Computed values

r²SCAN+rVV10 run on triclinic C18H34CoN4O14 [#2] finished: electron density of states mass = 14 m_e, effective density of conduction states at 300 K = 1.4e+21 per cm³, distance to the next conduction band of its spin = 0.20 eV, distance to the conduction bottom of the other spin = 0.20 eV, hole density of states mass = 15 m_e, effective density of valence states at 300 K = 1.5e+21 per cm³